Simulation summary

* RbSnCl3 (P21): r2SCAN+rVV10 ΔEf -1.67 eV per atom
* Ti3FeO7 (P-1): r2SCAN volume per atom 10.5 Å³/atom
* RuCa6O8 (Fm-3m): r2SCAN ΔEf -2.83 eV per atom
* FeGe2 (I4/mcm), (312) surface: r2SCAN surface energy 1.23 J/m^2
* In4SbAsP2 (C2): r2SCAN+rVV10 G 29 GPa, Young's modulus 76 GPa
* ZnCd3Hf11Mg6CsB30 (P31m): r2SCAN weighted surface energy of the Wulff shape 0.60 J/m^2, area fraction of the dominant facet family in the Wulff shape 81 %, particle flatness (Wulff model) 8.23, crystal elongation from the Wulff construction 1, sphericity of the Wulff shape 0.49
* GaPd5As(112) surface (P4/mmm), slab: large: the study of adsorption in BEEF-vdW (on RPBE's structures) BEEF-vdW ensemble uncertainty in the H adsorption energy 0.12 eV, BEEF-vdW ensemble uncertainty in the O adsorption energy 0.24 eV, BEEF-vdW ensemble uncertainty in the adsorption energy difference between H and O 0.21 eV
* Hf12Sc16CsB6S24 (P-6m2): r2SCAN+rVV10 density ρ 6.37 g cm⁻³, ΔE vs. competing phases 48 meV per atom, energy of cohesion 6.20 eV per atom, DOS at EF 0.28 per eV per atom
* WSn3Se5 (Pc), start: r²SCAN: GW (G₀W₀@r2SCAN) theoretical band gap 1.14 eV
* Pt4Sn (Cmmm): r2SCAN theoretical band gap 0.00 eV
* TaMgF7 (Imma): r2SCAN+rVV10 net spin moment 0.00 μ_B/atom
* La2O2Te (Amm2): r2SCAN theoretical band gap 2.26 eV
* chernovite (YAsO4): HSE06 theoretical minimum direct band gap 6.10 eV
* NbZrSr2Rb4O7N (Pc): r2SCAN+rVV10 ΔEf -2.46 eV per atom
* MgFrSb (P63/mmc): r2SCAN ΔEf -0.58 eV per atom
* La2Ti3O9 (P-3c1): r2SCAN density ρ 5.38 g cm⁻³, ΔE vs. competing phases 44 meV per atom, energy of cohesion 6.92 eV per atom